{"formula": "bare Al(111) surface", "case": "surface Al atom (bonded to 8 Al, and to Sn of the adsorbate; 0.1 Å above the adsorbate-free surface's top heavy atom; one of 2 alike) beside reacted Sn(NMe2)4 (split into C6H18N3Sn (on Al) and C2H6N (on Al)), adsorbate coverage of 0.91 per nm²", "xc": "r²SCAN+rVV10", "remark": "other products may be lower", "shortest Al–Al bond length [Å]": 2.77, "largest bond length d(Al–Al) [Å]": 2.99, "Al–Sn bond length to the adsorbate [Å]": 2.77}